Simulation summary

With DFT (r2SCAN), we obtain for La4Sc in R-3m a volume of 34.3 Å³ per atom. Calculations on NbCoMo4 in Cmm2 with DFT (PBEsol) (remark: without LO-TO splitting) yield a highest zone-center phonon frequency of 273 cm⁻¹. With hybrid DFT (HSE06), we obtain for AgCuAl2 in Pmmm a calculated band gap of 0.00 eV. With DFT (r2SCAN), we obtain for BiVO4 in Pbcn a formation energy of -2.11 eV per atom. Calculations on B2NP in P-4m2 (-2% biaxial strain in the (001) plane) with hybrid DFT (HSE06) yield a calculated smallest direct gap of 1.454 eV. Calculations on MgRhN in P4/mmm with HSEsol yield a density of states within about 0.4 eV of the Fermi level of 0.385 states/eV per atom and a highest zone-centre vibration of the computed cell of 816.7 cm⁻¹. With MACE-MPA-0+D3(BJ) (machine-learned potential), we obtain for Ag2ThBr6 in P-31m a shear modulus (Hill average) of 7.10 GPa, a Young's modulus (Hill average) of 18.81 GPa, an elastic constant C11 of 27.41 GPa, an elastic constant C12 of 11.28 GPa, an elastic constant C13 of 11.84 GPa and an elastic constant C33 of 36.54 GPa. With vdW-DF-cx, we obtain for TlMgZnBO3Br2 in R3 a calculated smallest direct gap of 4.181 eV.